First-principles data

HfSiO4 (I41/amd), N on O's site next to Si on Hf's site by r²SCAN (remark: N_O–Si_Hf(+4) may not be converged) → binding energy (positive if they attract) (N_O(+4) + Si_Hf(0) → N_O–Si_Hf(+4)) 3.43 eV